Computed values

Within r2SCAN meta-GGA, double perovskite Sr2GdRuO6 is found to have an incompressibility of 146 GPa.

Within r2SCAN meta-GGA, the (100) surface of Ba2Ti6O13 (C2/m) (remark: may be polar) is found to have a specific surface energy of 0.94 J/m2.

Y2Co7 (R-3m) was studied in r2SCAN meta-GGA, where its highest magnetic moment on any atom equals 1.88 Bohr magnetons, its J_s equals 0.92 T, its absolute value of the spin polarization at E_F equals 65 % and its energy of the lowest non-ferromagnetic order relative to the ferromagnetic state equals 29 meV per magnetic atom. When Y2Co7 (phase not stated) is measured, the saturation moment per atom is 0.822 μB.

A He interstitial defect (He(i)) in Zr5CN4 (R-3m) was studied in r2SCAN meta-GGA, where its interstitial helium binding energy equals -3.85 eV, its change in cell volume induced by one extra helium atom equals 5.2 Å³ and its change in total magnetization of the cell upon insertion of one He atom equals 0.00 Bohr magnetons.

Within r2SCAN meta-GGA, tetragonal dichromium boride is found to have a ΔH_f of -0.22 eV/atom.

Within r2SCAN0, Ba15Hf16SnO48 (R3m) (spin-unpolarized) is found to have a calculated band-gap energy of 5.67 eV.

ZnHfO3 (R-3c) was studied in a learned potential, harmonic, on a structure that the potential relaxed and DFT didn't, where its MLIP-predicted lowest ω_opt(Γ) (< 0 if imaginary) equals -61 cm^-1, its ML-potential frequency of the top Gamma-point phonon excluding the LO shift equals 767 cm^-1, its lowest vibrational wavenumber among modes that double the unit cell (machine-learned force field, negative when imaginary) equals -44 cm^-1, its wavenumber of the largest imaginary mode from a machine-learned force field (written as negative, 0 if absent) equals -61 cm^-1 and its highest phonon frequency from a machine-learned interatomic potential equals 798 cm^-1.

Within r2SCAN meta-GGA, a neutral vacant O site (Va(O)) in Sr3Hf2O7 (Ccce) is found to have a net magnetic moment of the vacancy supercell relative to the pristine supercell of 0.00 Bohr magnetons.

Ag24AuP7Te32 (P1) was studied in r2SCAN+rVV10, where its ρ_calc equals 6.40 g/cc, its energy relative to competing phases equals 94 meV atom⁻¹ and its cohesive energy of the solid equals 2.85 eV/atom.

Sr8Cu16O15Se (Fmm2) was studied in HSE06 hybrid DFT, where its calculated band-gap energy equals 3.09 eV.

a (10-14)-oriented LuBi(BO3)2 surface (R-3) was studied in r2SCAN meta-GGA, where its specific surface energy equals 0.64 J/m2.

Within r2SCAN meta-GGA, Na3Au2Pb (Fmm2) is found to have a ΔH_f of -0.31 eV/atom.

Ba2SrTi2O7 (I4/mmm) was studied in HSE06 hybrid DFT, where its calculated band-gap energy equals 3.48 eV.

Within r2SCAN meta-GGA, a (1-10)-oriented Nb48InSi15 surface (P1) is found to have a specific surface energy of 2.12 J/m2.

Within the study of a defect (r2SCAN, against HSE06's band edges), a Cu interstitial defect (Cu(i)) in Sr2GeO4 (strontium orthogermanate) (Pna2_1) is found to have a defect formation energy (DFE) with E_F at the center of the band gap, under defect-favoring growth conditions of 1.80 eV and a copper interstitial defect formation energy relative to the pure element, with the Fermi level at midgap of 1.80 eV.

Within GGA-PBEsol, a (001)-oriented Ca2Ir2Zn surface (Immm) is found to have a WF of 1.95 eV.